HfCu4Au in F-43m was studied in HSE06 hybrid DFT, where its formation enthalpy equals -0.3 eV/atom. ScNi₃B₂ in No. 191 was studied in r2SCAN meta-GGA, where its cell volume per atom equals 10 Å³/atom. Fe₅Ni in No. 123 was studied in r2SCAN meta-GGA (remark: not the ground state; without LO-TO splitting), where its maximum zone-center phonon frequency (no LO-TO splitting) equals 292 cm⁻¹. Within OFR2, YRuIr in No. 74 ((001) in-plane biaxial strain of +3%, no out-of-plane cell relaxation) is found to have a calculated energy gap of 0.0 eV.